{"formula": "BiSbSTeSe", "sg": "Cm, no. 8", "xc": "r²SCAN+D3(BJ)", "distance from selenium to the closest atom in its first coordination shell [angstrom]": 2.684, "maximum first-shell Se–neighbour separation r_max [angstrom]": 3.145}